SrCrF₆ (strontium chromium fluoride) (R3̄m, rhombohedral)
functional: r2SCAN
remark: doubtful: the run may have ended in a false, metastable or unconverged electronic or spin state
average DOS within approximately ±0.2 eV of the Fermi level: 0.587 states/eV per atom
spin polarization near the Fermi level: 100 %

SrCuIn3 (I4mm), La substituting for Sr, 1 in 5
functional: PET-OMat-S (machine-learned potential)
substitutional energy: -0.40 eV

TaNb₂O₆ (tantalum niobium oxide) (P4₂/mnm, tetragonal), (001) face, d_slab = 13.1 Å
functional: r2SCAN
workfunction: 3.15 eV

intermetallic Nb₂V₃Al (P6₃/mmc, hexagonal), Ti incorporated on the Nb sublattice (Ti_Nb), sublattice concentration 1/12
functional: PET-OMat-S (machine-learned potential)
substitutional energy: 0.18 eV